First-principles data

compound & space group & case & theory & remark & result \\
\hline
wurtzite GaN & P63mc & Mn on Ga's site next to a vacancy of N, charge +2, spin 3/2, about Cs symmetry, nucleus: Ga with 4 N at 1.93 to 1.98 Å, 3.08 Å from the atom with the most spin, mean of 2 alike & DFT-HSE06 & may be spin-contaminated & C_Q(⁶⁹Ga) 10.7 MHz; η_EFG 0.50; spin density integrated over the atom's Voronoi cell 0.008 electrons; s contribution to the site's PAW-sphere spin magnetisation 0.003 electrons; PAW-sphere p spin population of the atom 0.005 electrons; atomic d spin population ρ_d (PAW sphere) 0.001 electrons \\
β-gallium oxide & C2/m, #12 & pair made of S substituting for O and a vacant Ga site, charge 0, spin 1/2, on the Ga site with 4 O at a mean 1.84 Å and the O site with 3 Ga at a mean 1.87 Å, about C1 symmetry, nucleus: Ga with 3 O at 1.83 to 1.87 Å and 1 S at 2.30 Å, 2.3 Å from the atom with the most spin & DD-PBE0 on HSE06 geometries & a lower, rearranged state exists & C_Q(⁶⁹Ga) 38.4 MHz; spin density integrated over the atom's Voronoi cell 0.010 electrons \\